DFT results

Ni₃MgB (space group Pm3̄m, cubic)
functional: DFT-PBEsol
resistivity at 300 K: 53.4 μΩ cm

Y₂S₂Se (space group Immm, orthorhombic)
functional: DFT-PBEsol
volume: 26.7 Å³/atom